Compound; Case; Functional; Remark; Layer-resolved CBM weight (layer 1, numbered bottom to top) [%]; Layer-resolved CBM weight (layer 2, numbered bottom to top) [%]; Layer-resolved CBM weight (layer 3, numbered bottom to top) [%]; Layer-resolved CBM weight (layer 4, numbered bottom to top) [%]
a 4-layer stack of GaSe in AbbA BccB CbbC AccA stacking; sites lettered from the bottom, anions in capitals; r²SCAN+rVV10; not checked against measurements; 19; 31; 31; 19